First-principles data

- reaction SiH4* + F* → SiH3* + HF* on Si-terminated MnP-type RhSi(011) (axes b < a < c) precovered with 10.1 F per nm², 1.58 nm² surface supercell: RPBE//rev-vdW-DF2 (remark: the layer has a lower arrangement that the search missed; the barrier may be too high, as the path starts above the reactants' lowest state; the surface itself rearranges; the layer rearranges into a lower form than its reference; may include a further rebuilding of the surface; it binds differently on the clean surface; the clean surface's value is doubtful) E_TS(covered) − E_TS(clean), both relative to the gas phase 2.23 eV
- amorphous In-Ga-Zn oxide (In:Ga:Zn = 5:1:3), Ga atom (neighbours O at 1.79, 1.82 and 1.89 Å; nearest metal Zn at 3.14 Å; 2.32 Å from the defect) with the most spin in its sphere at an O vacancy holding one H (charge 0; as H on metal; the missing O was bonded to 1 Ga and 2 Zn; nearest metals Zn at 1.6 Å, Zn at 2.0 Å, Ga at 2.3 Å, In at 3.1 Å and Ga at 3.4 Å): HSE06 on r2SCAN geometries (remark: not checked against measurements; a learned potential made the glass; it may ionize in a larger cell; this method's Ga and In couplings were 30 to 70% too small in two measured radicals; the isotropic part lacks core polarization; this form is never the stable one in HSE06) isotropic component of the ⁶⁹Ga hyperfine coupling tensor 1276 MHz, ⁶⁹Ga hyperfine tensor eigenvalue closest to zero 1221 MHz, intermediate-magnitude principal value of the ⁶⁹Ga hyperfine tensor 1225 MHz, ⁶⁹Ga hyperfine tensor eigenvalue of greatest magnitude 1382 MHz
- the reaction SiI3* → SiI2* + I* on Ni-terminated δ-Ni2Si(100) (axes b < a < c) precovered with 13.4 Si per nm², 1.05 nm² cell: harmonic transition-state theory on r2SCAN+rVV10//rev-vdW-DF2 (remark: the same calculation in rev-vdW-DF2 missed its lab check on clean surfaces' barriers; the surface itself rearranges) log10 of the rate constant of the forward reaction in s⁻¹ at 200 °C 6.2, log10 of the rate constant of the forward reaction in s⁻¹ at 300 °C 7.4, log10 of the rate constant of the forward reaction in s⁻¹ at 400 °C 8.2, base-10 logarithm of the per-site reverse rate constant in s⁻¹ at 300 °C and unit coverages 1.5
- the aqueous equilibrium [Zr(OH)4(H2O)2] + C3H7NO2 ⇌ [Zr(C3H7NO2)(OH)4(H2O)] + H2O, ligand, in any protonation state: β-alaninate: ωB97M-V/SMD//B3LYP-D4 with no outer waters (remark: not checked against measurements, and ωB97M-V/SMD's mean absolute error on binding constants is 9.3 log units) base-10 logarithm of the equilibrium constant at 25 °C 3.2, standard Gibbs energy of reaction (Δ_rG°) at 25 °C -18.0 kJ/mol
- adsorbate-free β-Si3N4(0001), Zr atom (bonded to 4 N, and to 3 N of the surface) of intact adsorbed Zr(NEtMe)4, surface coverage 0.67 nm⁻²: PBEsol ΔSCF on r2SCAN+rVV10 geometries (remark: its lab check passed, but had no case like this; the surface is metastable, as it has a lower form; partly dissociated, with a bond stretched by over 18%; its calibration, in a metal, may not carry over; less sure for a transition metal in a compound) Zr 3d5/2 binding energy (referenced to the vacuum level of the adsorbate-free surface, calibrated to one measured line) 186.74 eV
- an isolated pair of neutral Tc and Re atoms, lowest electronic state found, spin-unrestricted: scalar-relativistic CCSD(T) (remark: unlike r2SCAN's) difference between the numbers of majority- and minority-spin electrons at 2 Å 0.00
- near-interface V_Ga at the Al2O3/In0.5Ga0.5As(001) interface, As-terminated, depth 8.4 Å in In0.5Ga0.5As from interface 2, the lower (001) In0.5Ga0.5As face, As-terminated, in contact with Al2O3, bonded to 4 As: DFT-r2SCAN (remark: one site in one model; the same calculation in HSE06 missed its lab check) effective correlation energy U for defect charge q = -2 0.38 eV
- the gas-phase silylation Sc(Me-amd)3 + SiH4 → Sc(Me-amd)2(SiH3) + HMe-amd, HMe-amd: N,N'-dimethylacetamidine, Me-amd: N,N'-dimethylacetamidinate: ωB97X-D3(BJ) entropy of reaction at 298 K and 1 bar 79.0 J/(mol K), ΔZPVE from reactants to products 8.7 kJ/mol
- amorphous In-Ga-Zn oxide (In:Ga:Zn = 3:1:1), O atom (bonded to 2 In, 1 Ga and 2 Zn at 2.08 to 2.33 Å), defect-free, quenched sample 8: r2SCAN with semicore states (remark: such values missed their lab check; a learned potential made the glass) ¹⁷O quadrupolar coupling constant C_Q 2.15 MHz
- amorphous In-Ga-Zn oxide (In:Ga:Zn = 5:1:6), Zn atom (bonded to 4 O; 3.50 Å from the defect) at an O vacancy (charge 0; the missing O was bonded to 3 In; nearest metals In at 1.5 Å, In at 2.2 Å, In at 2.6 Å, In at 3.5 Å and Zn at 3.5 Å): DFT-r2SCAN (remark: such values missed their lab check; a learned potential made the glass; includes a lasting rearrangement of the glass) ⁶⁷Zn quadrupolar coupling constant C_Q 16.0 MHz, EFG asymmetry parameter η 0.47
- pristine HfN(100) surface, removal of one surface atom as Hf(g), surface unit cell of 0.81 nm²: RPBE//r2SCAN+rVV10 (remark: not checked against measurements; an upper bound) removal energy at the easiest site found, with any ligands taken from the surface 7.59 eV
- amorphous 2:1:3 indium-gallium-zinc oxide, O atom (bonded to 1 In, 1 Ga and 1 Zn; 2.86 Å from the defect) at an O vacancy (charge 0; the missing O was bonded to 1 Ga and 2 Zn; nearest metals Ga at 1.4 Å, Zn at 1.5 Å, Zn at 2.1 Å, Zn at 3.1 Å and In at 3.5 Å): DFT-r2SCAN (remark: such values missed their lab check; a learned potential made the glass) ¹⁷O quadrupolar coupling constant C_Q 3.21 MHz, EFG asymmetry parameter η 0.52